DFT results

With transition-state theory on HSE06-D3(BJ)//r²SCAN+rVV10 (no better than guessing on published processes), we obtain for the initial uptake of bis(ethylcyclopentadienyl)ruthenium after the inhibitor (dimethylamino)trimethylsilane (100 Pa; a full layer wherever it stays) on Cu2O(100) with 5.6 bridging OH per nm² (a model of copper's native oxide) versus methylated amorphous SiO2 (a model of SiOCH), with 2.8 Si-CH3 and 1.4 OH per nm² (precursor at 10 Pa) (remark: r2SCAN+rVV10 missed its lab check on sticking probabilities; first steps on ideal surfaces, not a film's selectivity; one patch of a glass that a learned potential made; the slab may have a lower form; this approach missed its lab check on selectivity; uptake on oxidised Cu is rough) a log10 of the uptake rate on oxidised Cu over that on SiOCH (150 °C) of -10.0, a log10 of the uptake rate on oxidised Cu over that on SiOCH (250 °C) of -8.2 and a log10 of the uptake rate on oxidised Cu over that on SiOCH (350 °C) of -6.6.